First-principles data

We ran HSE06 on a neutral Si-on-Ge antisite (site 1 of 2) in tetragonal Ge3Si5 (space group P-4m2, No. 115) (supercell of 32 atoms, under germanium-rich conditions) (remark: doubtful: it includes the strain energy of another functional's geometry) and found that its E_f is -0.05 eV.